DFT results

rhombohedral Co2Fe3 (R-3m, #166) was studied in MACE-MPA-0 (machine-learned potential), where its volume per atom equals 12 Å^3/atom. NbV2Si6 (C222) (at 2 GPa) was studied in PBE, where its DOS within ~0.2 eV of EF equals 0.479 states/eV per atom. monoclinic W2TaGeSi5 (Cm, #8) was studied in MACE-MPA-0 (machine-learned potential), where its bulk elastic modulus equals 244 GPa. orthorhombic LaLuAl2O6 (Imm2, #44) was studied in PBE, where its theoretical band gap Eg equals 4.4 eV.